Simulation summary

Compound; Symmetry; Case; Functional; Remark; Valence band maximum below the vacuum level [eV]
AlGa2BAs4 (11-20) surface; P3m1; 9.6 Å thin film; PBEsol; -; 5.02
wurtzite AlP; P63mc; (11-20) surface, 3.9 Å film; LDA; -; 6.16
ZnHg2SSe2 (010) surface; Cm; 4.2 Å thin film; PBEsol; -; 5.61
Al2Ga2P3Cl3 (100) surface; C2; 15.4 Å thin film; PBEsol; -; 5.58
BAlAsSb (11-20) surface; R3m; 3.8 Å thin film; PBEsol; -; 5.32
TaYO4 (010) surface; P2_1/c; 7.4 Å thin film; PBEsol; -; 7.46
GaInAs2 (100) surface; Pmn2_1; 6.2 Å thin film; LAK; -; 5.22
BN; Fmm2; free-standing 2D crystal, 5-layer; rev-vdW-DF2; -; 6.04
CdI2-type MgBr2; P-3m1; free-standing 2D crystal, 3-layer; PBE; -; 7.32
alpha-NaFeO2-type HfSrN2 (11-20) surface; -; 6.6 Å thin film; PW91; -; 2.22
SnHgSeTe; R3m; sheet, 1 layer; LDA; doubtful; 4.72
Cd2SSe (11-20) surface; P3m1; 8.4 Å thin film; AM05; -; 6.01